Simulation summary

P-type carriers in KLiYF5 (P21/c, #14) was studied in r2SCAN with spin–orbit coupling (remark: The holes are so heavy that they may hop rather than move in bands, which the calculation assumes), where its highest power factor normalised by the relaxation time at 300 K equals 13 ×10¹⁰ W/(m K² s), its highest power factor normalised by the relaxation time at 600 K equals 11 ×10¹⁰ W/(m K² s) and its highest power factor normalised by the relaxation time at 900 K equals 9.2 ×10¹⁰ W/(m K² s).